Calculated properties

r2SCAN+rVV10 run on Zr3IrNi2Zn3 (space group P-62m) finished: density of states within about 0.4 eV of the Fermi energy = 0.662 states/eV per atom
r²SCAN run on Ca₃SiO (space group Imma), Se incorporated on the Si sublattice, 1 in 6 finished: substitutional energy = -0.7 eV
r²SCAN run on Zr₂Pt₉Sn (space group P4/mmm), neutral Pt vacancy (site 2 of 4), 24-atom cell finished: average outward breathing displacement of the defect's nearest neighbours = -0.028 Å, largest host-atom relaxation distance = 0.064 Å
PBEsol run on half-Heusler ScNiSb (space group F-43m), (110) surface, 10.7 Å film finished: E_vac − E_F = 3.9 eV
PBEsol+U run on UO3 (space group P212121), (100) surface, 10.4 Å film finished: computed electronic band gap = 2.5 eV [experimental value: bulk UO3 (phase not stated): band gap 2.3 eV]
HSE06 run on SrCoNiP2 (space group I-4m2), (100) surface, 5.7 Å film finished: density of states within about 0.2 eV of the Fermi energy = 0.159 states/eV per atom, degree of spin polarisation around E_F = 55.84 %, maximum local spin moment = 1.485 Bohr magnetons
HSEsol run on Y₃AsS₂ (space group Immm), (100) facet, 5.9 Å film finished: computed electronic band gap = 0.0 eV
r²SCAN run on ordered Hg₀.₂₅Zn₀.₇₅S (space group Pm), As incorporated on the S sublattice (site 5 of 8), 1 in 16 finished: unit-cell edge length a = 6.728 Å, b = 3.893 Å, unit-cell parameter c = 12.95 Å, average distance from the impurity site to the 4 nearest atoms = 2.433 Å, volumetric strain based on volume per atom = 0.734 %
HISS run on AgTl₂VCl₆, (101̄0)-oriented film, about 12 Å thick (on the ordered crystal's own axes), with Br for the outermost Cl finished: net spin moment = 0.2 μB per atom
r²SCAN run on Co5Ni2Al7 (space group C2/m), neutral Co-on-Ni antisite, 28-atom cell finished: density of states within about 0.4 eV of the Fermi energy = 0.364 states/eV per atom, degree of spin polarisation around E_F = 40.33 %, total spin moment per cell = 5.623 Bohr magnetons, maximum local spin moment = 0.798 Bohr magnetons
HSE06+D3(BJ) run on Nb3Te2 (space group I4/mmm), sheet, 2 layers finished: computed electronic band gap = 0.0 eV
LDA run on Au₃Al₂ (space group Pnma), (100) facet, 17.9 Å film finished: computed electronic band gap = 0.0 eV
r²SCAN run on Sc4PtAu3 (space group Pmmm), neutral Sc vacancy (next to 8 Au), 32-atom cell finished: average outward breathing displacement of the defect's nearest neighbours = 0.355 Å, largest host-atom relaxation distance = 0.753 Å
HSE06 run on tetragonal double perovskite strontium zinc tungstate, (100) facet, 8.3 Å film finished: average nearest-neighbor distance = 1.969 Å, film thickness t from the outermost nuclear positions = 8.022 Å, shortest nearest-neighbor distance = 1.768 Å
MACE-MPA-0 (machine-learned potential) run on InPd4Sb3 (space group Imm2) finished: incompressibility = 93 GPa
r2SCAN+D4 run on BeCd₃S₂Te₂ (space group R3m) (remark: doubtful: it includes the strain energy of another functional's geometry) finished: formation energy per atom = -0.7 eV atom⁻¹
r²SCAN run on BiSbSeTe2, sheet finished: unit-cell edge length a = 4.264 Å, out-of-plane distance between the outermost atoms = 7.147 Å
r2SCAN+rVV10 run on Sc5GeSe5 (space group P-1), neutral Se vacancy (site 1 of 3), 33-atom cell, from the pure elements (remark: doubtful: it includes the strain energy of another functional's geometry) finished: defect formation enthalpy ΔH_f = 4.6 eV
PBEsol run on MnFe2PdNi2, (110) film, about 7 Å thick (on the ordered crystal's own axes), with V for the outermost Mn (remark: doubtful) finished: E_vac − E_F = 4.6 eV
r²SCAN run on Ag₃SnSe₄ (space group I4̄2m) finished: unit-cell edge length a = 5.994 Å, unit-cell parameter c = 12.11 Å
HISS run on MgTaGe, (001)-oriented film, about 14 Å thick (on the ordered crystal's own axes) finished: computed electronic band gap = 0.0 eV
HSE06 run on Co₂PtNi₃ (space group Amm2), (010) facet, 7.7 Å film (remark: doubtful: it includes the strain energy of another functional's geometry) finished: γ_surf = 1.7 J m-2
HISS run on Cd₃SnS₄ (space group P4/mmm), neutral antisite Sn on the Cd sublattice (site 2 of 2), 32-atom cell finished: density of states within about 0.4 eV of the Fermi energy = 0.057 states/eV per atom
PBEsol run on UHg₂ (space group P6/mmm), (101̄1) facet, 9.8 Å film finished: average nearest-neighbor distance = 2.739 Å, film thickness t from the outermost nuclear positions = 8.278 Å, shortest nearest-neighbor distance = 2.398 Å
WC run on KAuCl₂ (space group C2/m), (100) facet, 12.2 Å film (remark: doubtful: it includes the strain energy of another functional's geometry) finished: γ_surf = 0.1 J m-2
PBEsol run on PuOs₂Si₂ (space group I4/mmm), (100) facet, 4.1 Å film finished: average nearest-neighbor distance = 2.481 Å, film thickness t from the outermost nuclear positions = 2.806 Å, shortest nearest-neighbor distance = 2.424 Å
r²SCAN run on InSn₂Te₃ (space group P3̄m1), (112̄0) facet, 6.6 Å film (remark: doubtful) finished: density of states within about 0.2 eV of the Fermi energy = 0.322 states/eV per atom
PET-MAD-S 1.6 (machine-learned potential) run on BaCa₆ (space group R3̄) (remark: without LO-TO splitting) finished: ω_max(Γ) = 143 cm-1
r2SCAN+D3(BJ)-ATM+SOC run on Ba₂In₃Ga₄Sn (space group P4̄m2), neutral antisite In on the Ga sublattice (site 3 of 3), 30-atom cell finished: density of states within about 0.4 eV of the Fermi energy = 0.311 states/eV per atom
PBEsol run on Sr₂RuCuO₆ (space group I4/m), (100) facet, 10.5 Å film (remark: doubtful) finished: maximum local spin moment = 1.075 Bohr magnetons
PBEsol run on LiAgLu2Te4 (space group P2/m) finished: excess enthalpy over a mechanical mixture of P3̄m1 LiLuTe₂ and P3̄m1 AgLuTe₂ = 2.616 meV per atom
rev-vdW-DF2 run on Pd₆ZnSi (space group I4/mmm), (100) facet, 8.1 Å film finished: density of states within about 0.2 eV of the Fermi energy = 0.575 states/eV per atom